{"compound": "tetragonal TlS", "space_group": "I4/mcm", "method": "LDA", "lattice constant a [Å]": 7.573, "lattice constant c [Å]": 6.729, "observed": "a = 7.77, c = 6.79 Å (TlSe type, normal conditions)"}